First-principles data

[r2SCAN+rVV10] monoclinic Br4 Cl3 Pb2 Tl1 (No. 12): density = 5.98 g/cc, energy above the convex hull of competing phases = 22 meV per atom, energy of cohesion = 2.87 eV/atom
[DFT (r2SCAN)] ε-iron monosilicide: density = 6.41 g/cc, energy above the convex hull of competing phases = -17 meV per atom, energy of cohesion = 4.94 eV/atom, electronic density of states at the Fermi level N(E_F) = 0.57 per eV per atom; vs measured: density 6.2 g/cm³ (ε (cubic), 300 K)
[DFT (r2SCAN)] NaLuO2 (P63mc): density = 7.17 g/cc, energy above the convex hull of competing phases = 58 meV per atom, energy of cohesion = 5.78 eV/atom
[r2SCAN+rVV10] monoclinic O4 Sn1 Zr1 (No. 13): density = 6.26 g/cc, energy above the convex hull of competing phases = 43 meV per atom, energy of cohesion = 6.31 eV/atom
[DFT-PBEsol] rhombohedral Ga4 Ge3 Rh3 (No. 166): density = 8.30 g/cc, electronic density of states at the Fermi level N(E_F) = 0.29 per eV per atom
[DFT-PBE] CuHg3Te4 (P-43m): density = 7.31 g/cc, energy above the convex hull of competing phases = 25 meV per atom, energy of cohesion = 1.83 eV/atom, electronic density of states at the Fermi level N(E_F) = 0.44 per eV per atom
[DFT (r2SCAN)] monoclinic O6 Pa1 Sr2 Y1 (No. 14): density = 6.31 g/cc, energy above the convex hull of competing phases = -44 meV per atom, energy of cohesion = 6.76 eV/atom
[DFT (r2SCAN)] tetragonal potassium lanthanum fluoride (No. 141): density = 4.14 g/cc, energy of cohesion = 5.37 eV/atom
[r2SCAN+rVV10] monoclinic Cu1 I3 O2 Y2 (No. 6): density = 5.44 g/cc, energy above the convex hull of competing phases = 45 meV per atom, energy of cohesion = 5.15 eV/atom
[DFT-PBE] trigonal Lu1 Te6 Zr2 (No. 162): density = 6.34 g/cc, energy above the convex hull of competing phases = 42 meV per atom, energy of cohesion = 4.38 eV/atom, electronic density of states at the Fermi level N(E_F) = 0.29 per eV per atom
[DFT (r2SCAN)] geikielite (MgTiO3) (R-3): density = 3.90 g/cc, energy above the convex hull of competing phases = -20 meV per atom, energy of cohesion = 6.22 eV/atom; vs measured: density 3.85 g/cm³
[DFT-PBE] cubic Cu7 Pd1 (No. 229): density = 9.13 g/cc, energy above the convex hull of competing phases = 48 meV per atom, energy of cohesion = 3.55 eV/atom, electronic density of states at the Fermi level N(E_F) = 0.37 per eV per atom
[DFT-PBE] BaIr2Si2 (I4/mmm): density = 9.32 g/cc, energy above the convex hull of competing phases = 50 meV per atom, energy of cohesion = 5.94 eV/atom, electronic density of states at the Fermi level N(E_F) = 0.23 per eV per atom
[DFT (r2SCAN)] trigonal rubidium aluminum tungstate (No. 164): density = 5.01 g/cc, energy above the convex hull of competing phases = 14 meV per atom, energy of cohesion = 6.14 eV/atom
[r2SCAN+rVV10] AlB2-type thorium disilicide: density = 7.87 g/cc, energy of cohesion = 6.00 eV/atom, electronic density of states at the Fermi level N(E_F) = 0.43 per eV per atom; vs measured: density 7.78 g/cm³ (β, hexagonal, theoretical (X-ray) density)
[DFT (r2SCAN)] orthorhombic Cs1 Nb1 S4 Ta1 (No. 25): density = 5.12 g/cc, energy above the convex hull of competing phases = -14 meV per atom, energy of cohesion = 5.29 eV/atom, electronic density of states at the Fermi level N(E_F) = 0.35 per eV per atom